Computed values

Crystal, Space group, Case, Method, Remark, Result
monoclinic HfO2, -, "tantalum at an interstitial site (Ta_{i}), charge -2, spin 1/2, about C1 symmetry, nucleus: Hf with 7 O at 2.04 to 2.28 Å, 3.5 Å from the atom with the most spin", DD-PBE0 on HSE06 geometries, "hardly checked against measurements for such a metal; this charge is never the stable one; the orbital term is left out, and may be large; the isotropic part lacks core polarization", isotropic component of the ¹⁷⁷Hf hyperfine tensor -9.12 MHz; axial hyperfine constant b of hafnium-177 with A∥ = a + 2b -0.55 MHz
amorphous SiO2 surface with 4.1 OH groups per nm², -, "band of the antisymmetric Mo-Cl stretch of Cl bonded to Mo (mixed with the skeletal bend at Mo bonded to four Cl and two O; skeletal bend at Si bonded to four O; 2 modes per cell) at the reacting site before the step O-H* + O-MoCl4* → (O)2MoCl3* + HCl (earlier: MoCl5 binds at O-H and loses Cl as HCl), 1.5 nm² surface cell", r2SCAN+rVV10, "one small patch, and a learned potential made the glass", mean internuclear distance r of the bonds taking part in the stretch 2.350 Å; longitudinal Cartesian force constant between the bonded atoms 7.9 eV/Å²
"cyclo[CH(SiCl)CHCHCHCH](ads) on NiSi(111), Ni/Si-terminated", -, -, rev-vdW-DF2, -, longest carbon-carbon bond length in the adsorbate 1.55 Å
(2×1) Si0.5Ge0.5(100) with one chlorine atom chemisorbed on each atom of the surface dimers, -, "etch step (*Ge)SiCl3 → *GeCl + SiCl2(g) (SiCl2 leaving; once the site has reacted with 2 Cl2), at the Si that starts bonded to Cl at 2.07, Cl at 2.07, Cl at 2.08, Cl at 2.69 and Ge at 2.55 Å, whose 2.07 Å bond breaks, whose 2.55 Å bond breaks, 1.22 nm² cell", HSE06-D3(BJ)//r2SCAN+rVV10 with a ωB97M-V cluster correction, r2SCAN+rVV10 missed its lab check on barriers; includes the strain of a crowded layer; may include the relief of strain in an etched pit; one random arrangement of the alloy; other bonds change too, ΔE‡_rev (adsorbed products → TS) 0.23 eV
reaction SiF2ClBr(g) → SiF2Br(g) + Cl(g), -, -, PBE0-D3(BJ)//ωB97X-D3(BJ), not checked against measurements, energy required to break the bond at T = 0 K 4.74 eV
gaseous CH2SiH3, -, name: silylmethyl radical, CCSD(T)//ωB97X-D3(BJ), -, electron affinity E(optimized neutral) − E(optimized anion) 1.02 eV
amorphous InGaZnO4 quenched at 270 K/ps, -, "O atom (bonded to 2 In, 1 Ga and 1 Zn at 1.90 to 2.28 Å), defect-free quenched configuration #8", HSE06 on r2SCAN geometries, such values missed their lab check; a learned potential made the glass, oxygen-17 quadrupolar coupling C_Q 1.26 MHz
gaseous Te(SMe)2, -, name: bis(methanethiolato)tellurium, ωB97X-D3(BJ), -, vibrational zero-point energy 2.154 eV
pristine Cu(111), -, "tetrakis(dimethylamido)hafnium adsorbed on a full inhibitor layer of pivalic acid (bound by tBuCOOH → C5H9O2* + ½ H2; 3.4 per nm²), surface cell area 1.48 nm², p = 10 Pa", transition-state theory on optB88-vdW//r2SCAN+rVV10, not checked against measurements; with estimated vibrations, "log10 of the equilibrium fractional coverage by the intact molecule at 250 °C, ignoring reactions -8.4"
orthorhombic TiSi2, #70, "a shortest, b intermediate, c longest", PBEsol on rescaled r2SCAN geometries, not checked against measurements, bulk ballistic conductance per unit area along [10-1] at 300 K 0.586 ×10¹⁵ S/m²
In2O3 in the amorphous state, -, "In atom (bonded to 5 O at 2.04 to 2.25 Å), defect-free quenched configuration #2", HSE06 on r2SCAN geometries, "such values missed their lab check, which had only other elements; a learned potential made the glass", ¹¹⁵In quadrupole coupling C_Q (eQV_zz/h) -296 MHz
cubic Mo3Si, #223, "freestanding nanowire (growth direction [111], diameter 0.42 nm), wire stoichiometry Mo6Si2, 8 atoms in the 1D unit cell, temperature 300 K, axial current flow", PBEsol on rescaled r2SCAN geometries, "not checked against measurements; partly reconstructed from the ideal cut; gapped, so only thermal carriers conduct and the value is very unsure", ballistic Landauer conductance 0.0002 G₀; specific ballistic conductance G_b/A 0.0001 ×10¹⁵ S/m²; ratio of ballistic conductance per cross-sectional area to that of the bulk 0.0001; σ/σ_bulk in the constant relaxation time approximation with τ = τ_bulk 0.000